DFT results

Ag2PdP2O7 (C2/c), p-type carriers
functional: r²SCAN + spin-orbit coupling
remark: The undoped crystal's own electrons and holes change the coefficient by 10 μV/K or more up to 10¹⁸ per cm³ at 900 K, and the second set's often at heavier doping and lower temperature too. Those values hang on the gap, and on giving electrons and holes the same relaxation time. r2SCAN usually makes a gap too narrow. HSE06 gives these bands a gap of 3.13 eV
thermopower at 600 K for a doping level of 1e+18 cm⁻³: 737 uV/K
thermopower at 600 K for a doping level of 1e+19 cm⁻³: 538 uV/K
thermopower at 600 K for a doping level of 1e+20 cm⁻³: 342 uV/K
thermopower at 600 K for a doping level of 1e+21 cm⁻³: 151 uV/K

LiSrBS3 (Pnma), holes
functional: HSE06 + spin-orbit coupling
thermopower at 600 K for a doping level of 1e+18 cm⁻³: 750 uV/K
thermopower at 600 K for a doping level of 1e+19 cm⁻³: 552 uV/K
thermopower at 600 K for a doping level of 1e+20 cm⁻³: 354 uV/K
thermopower at 600 K for a doping level of 1e+21 cm⁻³: 161 uV/K

BaTe3 (P-42_1m), electrons in the conduction band
functional: HSE06 + spin-orbit coupling
thermopower at 600 K for a doping level of 1e+18 cm⁻³: -588 uV/K
thermopower at 600 K for a doping level of 1e+19 cm⁻³: -392 uV/K
thermopower at 600 K for a doping level of 1e+20 cm⁻³: -213 uV/K
thermopower at 600 K for a doping level of 1e+21 cm⁻³: -90 uV/K

podlesnoite (BaCa2(CO3)2F2), p-type carriers
functional: r²SCAN + spin-orbit coupling
thermopower at 600 K for a doping level of 1e+18 cm⁻³: 790 uV/K
thermopower at 600 K for a doping level of 1e+19 cm⁻³: 591 uV/K
thermopower at 600 K for a doping level of 1e+20 cm⁻³: 393 uV/K
thermopower at 600 K for a doping level of 1e+21 cm⁻³: 197 uV/K

RhBO3 (R-3c), p-type carriers
functional: HSE06 + spin-orbit coupling
thermopower at 600 K for a doping level of 1e+18 cm⁻³: 856 uV/K
thermopower at 600 K for a doping level of 1e+19 cm⁻³: 658 uV/K
thermopower at 600 K for a doping level of 1e+20 cm⁻³: 460 uV/K
thermopower at 600 K for a doping level of 1e+21 cm⁻³: 262 uV/K

Ca3Ga2N4 (C2/c), p-type carriers
functional: HSE06 + spin-orbit coupling
thermopower at 600 K for a doping level of 1e+18 cm⁻³: 584 uV/K
thermopower at 600 K for a doping level of 1e+19 cm⁻³: 387 uV/K
thermopower at 600 K for a doping level of 1e+20 cm⁻³: 204 uV/K
thermopower at 600 K for a doping level of 1e+21 cm⁻³: 95 uV/K

Sr3SeS2 (P-3m1), holes
functional: HSE06 + spin-orbit coupling
thermopower at 600 K for a doping level of 1e+18 cm⁻³: 599 uV/K
thermopower at 600 K for a doping level of 1e+19 cm⁻³: 403 uV/K
thermopower at 600 K for a doping level of 1e+20 cm⁻³: 221 uV/K
thermopower at 600 K for a doping level of 1e+21 cm⁻³: 85 uV/K

SrTeS2 (C2/c), electrons in the conduction band
functional: HSE06 + spin-orbit coupling
thermopower at 600 K for a doping level of 1e+18 cm⁻³: -549 uV/K
thermopower at 600 K for a doping level of 1e+19 cm⁻³: -353 uV/K
thermopower at 600 K for a doping level of 1e+20 cm⁻³: -181 uV/K
thermopower at 600 K for a doping level of 1e+21 cm⁻³: -89 uV/K

BeGeAsP (Cc), p-type carriers
functional: r²SCAN + spin-orbit coupling
remark: The undoped crystal's own electrons and holes change the coefficient by 10 μV/K or more up to 10¹⁸ per cm³ at 900 K, and the second set's often at heavier doping and lower temperature too. Those values hang on the gap, and on giving electrons and holes the same relaxation time. r2SCAN usually makes a gap too narrow. HSE06 gives these bands a gap of 1.33 eV
thermopower at 600 K for a doping level of 1e+18 cm⁻³: 548 uV/K
thermopower at 600 K for a doping level of 1e+19 cm⁻³: 355 uV/K
thermopower at 600 K for a doping level of 1e+20 cm⁻³: 188 uV/K
thermopower at 600 K for a doping level of 1e+21 cm⁻³: 72 uV/K

ZnPdF6 (R-3), electrons
functional: r²SCAN + spin-orbit coupling
thermopower at 600 K for a doping level of 1e+18 cm⁻³: -828 uV/K
thermopower at 600 K for a doping level of 1e+19 cm⁻³: -630 uV/K
thermopower at 600 K for a doping level of 1e+20 cm⁻³: -432 uV/K
thermopower at 600 K for a doping level of 1e+21 cm⁻³: -234 uV/K

RhSbSe (P2_13), p-type carriers
functional: r²SCAN + spin-orbit coupling
remark: The undoped crystal's own electrons and holes change the coefficient by 10 μV/K or more up to 10¹⁹ per cm³ at 900 K, and the second set's often at heavier doping and lower temperature too. Those values hang on the gap, and on giving electrons and holes the same relaxation time. r2SCAN usually makes a gap too narrow. HSE06 gives these bands a gap of 1.13 eV
thermopower at 600 K for a doping level of 1e+18 cm⁻³: 655 uV/K
thermopower at 600 K for a doping level of 1e+19 cm⁻³: 463 uV/K
thermopower at 600 K for a doping level of 1e+20 cm⁻³: 271 uV/K
thermopower at 600 K for a doping level of 1e+21 cm⁻³: 108 uV/K

BaSrMgP2 (Cmc2_1), electrons in the conduction band
functional: HSE06 + spin-orbit coupling
thermopower at 600 K for a doping level of 1e+18 cm⁻³: -489 uV/K
thermopower at 600 K for a doping level of 1e+19 cm⁻³: -294 uV/K
thermopower at 600 K for a doping level of 1e+20 cm⁻³: -124 uV/K
thermopower at 600 K for a doping level of 1e+21 cm⁻³: -59 uV/K

Mg3N2 (R-3c), electrons in the conduction band
functional: HSE06 + spin-orbit coupling
thermopower at 600 K for a doping level of 1e+18 cm⁻³: -385 uV/K
thermopower at 600 K for a doping level of 1e+19 cm⁻³: -197 uV/K
thermopower at 600 K for a doping level of 1e+20 cm⁻³: -63 uV/K

Nb2PdS5 (C2/m), electrons in the conduction band
functional: r²SCAN + spin-orbit coupling
remark: The undoped crystal's own electrons and holes change the coefficient by 10 μV/K or more up to 10²⁰ per cm³ at 300 K, up to 10²¹ at 600 K and up to 10²¹ at 900 K, and the second set's often at heavier doping and lower temperature too. Those values, of which some even have their sign reversed, hang on the overlap, and on giving electrons and holes the same relaxation time. r2SCAN can close a real gap. HSE06 gives these bands no gap
thermopower at 600 K for a doping level of 1e+18 cm⁻³: -9 uV/K
thermopower at 600 K for a doping level of 1e+19 cm⁻³: -10 uV/K
thermopower at 600 K for a doping level of 1e+20 cm⁻³: -13 uV/K
thermopower at 600 K for a doping level of 1e+21 cm⁻³: -38 uV/K

cubic BaTiO3 (Pm-3m), p-type carriers
functional: HSE06 + spin-orbit coupling
thermopower at 600 K for a doping level of 1e+18 cm⁻³: 822 uV/K
thermopower at 600 K for a doping level of 1e+19 cm⁻³: 624 uV/K
thermopower at 600 K for a doping level of 1e+20 cm⁻³: 426 uV/K
thermopower at 600 K for a doping level of 1e+21 cm⁻³: 231 uV/K

AgInSe2 (R3m), holes
functional: r²SCAN + spin-orbit coupling
remark: The undoped crystal's own electrons and holes change the coefficient by 10 μV/K or more up to 10²⁰ per cm³ at 300 K, up to 10²¹ at 600 K and up to 10²¹ at 900 K, and the second set's often at heavier doping and lower temperature too. Those values, of which some even have their sign reversed, hang on the overlap, and on giving electrons and holes the same relaxation time. r2SCAN can close a real gap. HSE06 gives these bands no gap
thermopower at 600 K for a doping level of 1e+18 cm⁻³: -25 uV/K
thermopower at 600 K for a doping level of 1e+19 cm⁻³: -24 uV/K
thermopower at 600 K for a doping level of 1e+20 cm⁻³: -14 uV/K
thermopower at 600 K for a doping level of 1e+21 cm⁻³: 59 uV/K